Simulation summary

tetragonal FePt5As in P4/mmm
functional: r2SCAN
sizes of spin moments (with spin-orbit coupling, Fe): 3.66 μB

monoclinic RbNpN2 in C2/m
functional: r2SCAN
sizes of spin moments (with spin-orbit coupling, Np): 1.58 μB
net spin moment (with spin-orbit coupling): 1.89 μB per formula unit

orthorhombic Sr4SnSbO in Cmcm
functional: r²SCAN+rVV10
sizes of spin moments (with spin-orbit coupling, Sn): 0.20 μB

trigonal LiCrSnF6 in P312
functional: r²SCAN+U
sizes of spin moments (with spin-orbit coupling, Cr): 2.41 μB
net spin moment (with spin-orbit coupling): 3.00 μB per formula unit

W2CoRh in P4/mmm
functional: r2SCAN
sizes of spin moments (with spin-orbit coupling, Co): 1.43 μB

monoclinic Sr2LaPuO6 in P21/c
functional: r²SCAN+U
sizes of spin moments (with spin-orbit coupling, Pu): 2.60 μB

rhombohedral HgMnSe2 in R-3m
functional: r²SCAN+rVV10
sizes of spin moments (with spin-orbit coupling, Mn): 3.27 μB
net spin moment (with spin-orbit coupling): 3.01 μB per formula unit

tetragonal W2MnNi9 in P4/mmm
functional: r2SCAN
sizes of spin moments (with spin-orbit coupling, W): 0.27 μB
sizes of spin moments (with spin-orbit coupling, Mn): 3.81 μB
net spin moment (with spin-orbit coupling): 6.83 μB per formula unit

monoclinic Na2Hg2IrO6 in C2/m
functional: r2SCAN
sizes of spin moments (with spin-orbit coupling, Ir): 0.92 μB

Li3Cr2PuS6 in C2/m
functional: r2SCAN
sizes of spin moments (with spin-orbit coupling, Cr): 2.88 μB
sizes of spin moments (with spin-orbit coupling, Pu): 4.44 μB
net spin moment (with spin-orbit coupling): 10.85 μB per formula unit

monoclinic Na4CuPoO6 in C2/c
functional: r2SCAN
sizes of spin moments (with spin-orbit coupling, Cu): 0.63 μB

rhombohedral Rb4IO6 in R-3c
functional: r2SCAN
sizes of spin moments (with spin-orbit coupling, O): 0.15 μB
net spin moment (with spin-orbit coupling): 1.00 μB per formula unit